HSE06 on r2SCAN geometries run on amorphous InGaZnO₄ generated with a cooling rate of 270 K/ps, In atom (with a share of the trapped electrons; neighbours O at 2.09, 2.14, 2.15 and 2.44 Å; nearest metal In at 2.86 Å; 2.17 Å from the defect) at an O vacancy (charge 0; the missing O was bonded to 2 In and 1 Ga; nearest metals In at 1.0 Å, In at 2.2 Å, Ga at 2.9 Å, Ga at 3.4 Å and Zn at 3.7 Å) (remark: such values missed their lab check, which had only other elements; a learned potential made the glass; the structure isn't a minimum in HSE06) finished: ¹¹⁵In nuclear quadrupole coupling constant (C_Q) = -195 MHz, quadrupole asymmetry parameter η = 0.68